First-principles data

10H-SiC (112̄0) (P3m1) by DFT (r2SCAN) → IP 5.58 eV [measured: SiC (phase not stated): ionisation energy = 6.5 eV (approximate value)]
Ti4SnO10 (P-1), (-111) surface by DFT (r2SCAN) → IP 7.92 eV
CuMnO2 (C2/m), (100) surface by DFT (r2SCAN) → IP 5.08 eV
YSbO4 (P-1), (001) surface by DFT (r2SCAN) → IP 5.78 eV
AlZnAsS (010) (Pca2₁) by DFT (r2SCAN) → IP 5.57 eV
CsSb₂F₇ (111̄) (C2/c) by DFT (r2SCAN) → IP 7.12 eV
ordered SrSe₀.₂₅S₀.₇₅ (311̄) (C2/m) by r2SCAN+rVV10 → IP 4.76 eV
Tl₂SiSe₃ (010) (P1̄) by DFT (r2SCAN) → IP 5.02 eV
WRb₂O₄ (013) (Pnma) by DFT (r2SCAN) → IP 6.47 eV
CrPrSe₃ (101) (Pnma) by r2SCAN+rVV10 (remark: 4f levels left out) → IP 5.47 eV
ZrGd₂O₅ (211̄) (P2₁/c) by DFT (r2SCAN) → IP 6.09 eV
Al₅As₃Se₃ (010) (Cm) by DFT (r2SCAN) → IP 5.67 eV
Ti₂Ba₃O₇ (001) (I4/mmm) by DFT (r2SCAN) → IP 3.36 eV
Nb₃AlO₉ (210) (Pmc2₁) by DFT (r2SCAN) → IP 7.22 eV
PtAgAsS₂ (010) (Cmc2₁) by r2SCAN+rVV10 → IP 4.40 eV
Al₂Sr₃O₆ (001) (I4/mmm) by r2SCAN+rVV10 → IP 3.70 eV
Hf2TiO6 (C2/c), (31-1) surface by DFT (r2SCAN) → IP 7.52 eV
Mg₂BO₃F (210) (Pnma) by DFT (PBEsol) → IP 6.00 eV
CeBaN₂ (101̄0) (P6₃/mmc) by DFT (r2SCAN) → IP 2.04 eV
tetragonal MoNiSr₂O₆ (100) by r2SCAN+U → IP 5.86 eV
Mg₂AsN₃ (100) (Cmc2₁) by DFT (r2SCAN) → IP 4.49 eV
AgCaAs (410) (Pnma) by DFT (r2SCAN) → IP 4.18 eV
NiGeB₂O₆ (101̄4) (R3̄) by r2SCAN+U → IP 7.39 eV
Ga₃Ba₃N₅ (100) (C2/c) by DFT (r2SCAN) → IP 2.04 eV
K2NiF4-type AlNdCaO₄ (110) (I4mm) by DFT (r2SCAN) (remark: 4f levels left out) → IP 6.07 eV
V₄Sc₂O₉ (011̄2) (P3̄c1) by DFT (r2SCAN) → IP 3.62 eV
LaAsP₄ (100) (P2₁/m) by DFT (r2SCAN) → IP 4.31 eV
Mg4CdS5 (I-4m2), (100) surface by DFT (r2SCAN) → IP 6.32 eV
In₁₁S₁₆ (110) (P4̄m2) by r2SCAN+rVV10 → IP 5.97 eV
VGaO₄ (110) (C2/m) by r2SCAN+U → IP 7.20 eV
PrSr₂SbO₆ (210) (Fm3̄m) by DFT (r2SCAN) (remark: 4f levels left out) → IP 4.14 eV
NaSi₂N₃ (110) (Cmc2₁) by DFT (r2SCAN) → IP 4.54 eV